DFT results

According to ωB97X-D3(BJ), the transition state of the oxygen-transfer reaction IrH(PF3)3 + N2O → IrH(O)(PF3)3 + N2 in the gas phase (singlet pathway) has a bond-breaking N···O distance of 1.56 Å, a Mayer bond order of the breaking N–O bond of 0.63, a forming Ir–O bond length of 2.05 Å and a Mayer bond order (MBO) of the Ir–O bond being formed of 0.59. At the HSE06 hybrid DFT level, the lithium–iron complex (Li_{Ga}–Fe_{Ga}) in GaN (charge 0, spin 5/2, about C1 symmetry, nucleus: Li with 4 N at 1.93 to 2.30 Å, part of the defect, 3.17 Å from the atom with the most spin) (remark: the ground state is unsure; may be spin-contaminated; the sign means little, as η is near 1) shows a ⁷Li quadrupole coupling constant (QCC) of 0.31 MHz and a ηQ of 0.96. According to HSE06 on r2SCAN+rVV10 geometries, monoclinic (P21/c) HfO2 with Ce on 6.25% of the cation sites (clamped to the polar phase's (001) plane at +1% biaxial strain, in its own lowest orientation, one quasi-random Hf30Ce2O64 cell) (remark: not checked against measurements) has an energy of the highest filled state with respect to the polar Pca2_1 film's, with the anions as the alignment reference of -0.04 eV and a CBM relative to the polar Pca21 film's CBM, anion-aligned of 0.11 eV. According to HSE06 ΔSCF on r2SCAN+rVV10 geometries, an N atom (in C4H12NSi; bonded to 2 C and Si, and to Zn of the surface) of the adsorbed product of the step SiH2(NEt2)2 → SiH2(NEt2)* + NEt2* on bare wurtzite ZnO(10-10) surface (at a coverage of 0.75/nm²) (remark: not checked against measurements; the product may have lower forms) has a core-level N 1s binding-energy shift relative to N bonded to 2 C and Si in gaseous SiH2(NEt2)2 of 1.15 eV.